Computed values

compound & space group & system & method & remark & E_f [eV/atom] \\
\hline
Co2B & Fddd & spins ferromagnetic & vdW-DF2 & doubtful: it includes the strain energy of another functional's geometry & -0.1 \\